First-principles data

ZnPt2Ti (space group Pmmn, orthorhombic)
functional: DFT-r2SCAN
formation energy: -0.90 eV/atom

Zr2CN4 (space group P63/mmc, hexagonal)
functional: DFT-r2SCAN
formation energy: -1.28 eV/atom

HfLaO3F (space group Pc, monoclinic)
functional: DFT-r2SCAN
formation energy: -3.92 eV/atom

Ge2SiO6 (space group P42/mnm)
functional: DFT-r2SCAN
formation energy: -2.16 eV/atom

Mg2Bi2Ca5TeI6 (space group P3m1, trigonal)
functional: DFT-HSE06
formation energy: -1.45 eV/atom

Fe3Ni2Si3 (space group P63/mcm)
functional: DFT-r2SCAN
formation energy: -0.34 eV/atom

AuRe2W6C7 (space group P-6m2, hexagonal)
functional: DFT-r2SCAN
formation energy: -0.07 eV/atom

Ti7C4Bi3 (space group Immm)
functional: r2SCAN+rVV10
formation energy: -0.71 eV/atom

Bi3Cu4Ni4Sb (space group Fm-3m, cubic)
functional: DFT-r2SCAN
formation energy: 0.03 eV/atom

Hg7ReP16 (space group Amm2, orthorhombic)
functional: r2SCAN+rVV10
formation energy: 0.18 eV/atom

Ca4Y4Mn3SnNb4O24 (space group P1)
functional: DFT-r2SCAN
formation energy: -3.04 eV/atom

Al12K3O4N10 (space group P-42m, tetragonal)
functional: DFT-r2SCAN
formation energy: -1.78 eV/atom